{"compound": "O8Si2SnZr", "space_group": "P2/c", "system": "2 + 2 superlattice", "method": "MACE-MPA-0+D3(BJ) (machine-learned potential)", "volume [Å^3/atom]": 10}
{"compound": "MgMo3", "space_group": "Pm-3n", "method": "PET-OMat-S (machine-learned potential)", "E_f [eV/atom]": 0.3}
{"compound": "LaCmBr3Cl3", "space_group": "P-6", "system": "1 + 1 superlattice", "method": "HSE06", "calculated band gap Eg [eV]": 5.0}
{"compound": "NaInAs", "space_group": "C2/m", "method": "HSE06", "volume [Å^3/atom]": 27}